- rhombohedral Li₃Fe₂(PO₄)₃: r2SCAN+U largest site-resolved magnetic moment 4.06 Bohr magnetons, saturation magnetisation μ_0M_s 0.00 T, E(lowest non-FM order) − E(FM) -12 meV per magnetic atom
- In₂Tc₂O₇ in Fd-3m: r2SCAN largest site-resolved magnetic moment 1.67 Bohr magnetons, saturation magnetisation μ_0M_s 0.00 T, E(lowest non-FM order) − E(FM) -17 meV per magnetic atom